Computed values

r²SCAN+rVV10 with HSE06 band edges + a hydrogenic model with r²SCAN's band mass gives a calcium-on-bismuth substitution in BiSbTe3 in P2/m (ordered alloy, under the most favorable growth conditions for the defect, Δμ_Ca = -3.83 eV and Δμ_Bi = -0.67 eV relative to the elemental phases) (remark: an unsure finite-size correction; not checked against measurements) a defect formation energy at the valence band maximum (q = 0) of 0.50 eV.
r²SCAN with HSE06 band edges + a hydrogenic model with r²SCAN's band mass predicts that a silicon-on-gallium substitution in gallium aluminum phosphide Ga3AlP4 in P-43m (ordered alloy, under the most favorable growth conditions for the defect, Δμ_Si = 0 eV and Δμ_Ga = -0.69 eV relative to the elemental phases) (remark: not checked against measurements) has a defect formation energy at the valence band maximum (q = 0) of 1.27 eV.
DFT-HSE06 predicts that a rhodium-on-aluminum substitution in gallium aluminum antimonide GaAlSb2 in P-4m2 (ordered alloy, elemental reference states for all atomic chemical potentials) (remark: a hybrid suits this metal reservoir poorly; not checked against measurements) has a defect formation energy at the valence band maximum (q = -1) of 2.06 eV and a defect formation energy at the valence band maximum (q = -2) of 3.03 eV.
r²SCAN+rVV10 with HSE06 band edges predicts that a strontium-on-aluminum substitution in Al4Sb3As in P-43m (ordered alloy, under the most favorable growth conditions for the defect, Δμ_Sr = -2.3 eV and Δμ_Al = -0.42 eV relative to the elemental phases) (remark: not converged with the cell's size; the defect may not keep this charge in a larger cell; not checked against measurements) has a defect formation energy at the valence band maximum (q = +2) of 2.93 eV.
DFT-HSE06 gives a cobalt interstitial defect in rhombohedral MoS2 (atoms exchanged with reservoirs of the pure elements) (remark: a lower state may be missing; a hybrid suits this metal reservoir poorly; not checked against measurements) a defect formation energy at the valence band maximum (q = +2) of -0.18 eV.
r²SCAN with HSE06 band edges predicts that a ruthenium-on-aluminum substitution in indium aluminum phosphide InAl3P4 in P-43m (ordered alloy, under the most favorable growth conditions for the defect, Δμ_Ru = -0.72 eV and Δμ_Al = -0.82 eV relative to the elemental phases) (remark: not checked against measurements) has a defect formation energy at the valence band maximum (q = -3) of 9.78 eV and a formation energy for EF in the middle of the band gap of 2.51 eV.
DFT-HSE06 gives a fluorine-on-oxygen substitution in monoclinic ZrO2 (Wyckoff position 4e, coordinated by 3 Zr and 1 O at 2.21 Å on average, Δμi = 0 for all elements (elemental references)) (remark: not checked against measurements) a defect formation energy at the valence band maximum (q = 0) of 1.24 eV.
r²SCAN with HSE06 band edges predicts that a selenium-on-oxygen substitution in hafnium zirconium oxide HfZrO4 in Cmmm (4j site coordinated to 2 Hf and 1 Zr atoms, average bond length 2.10 Å, growth conditions giving the lowest formation energy, with Se and O chemical potentials of -0.21 and -3.46 eV referenced to the elemental phases) (remark: the host itself is unstable; the chemical potentials are unsure; an unsure finite-size correction; not checked against measurements) has a defect formation energy at the valence band maximum (q = +5) of -6.48 eV.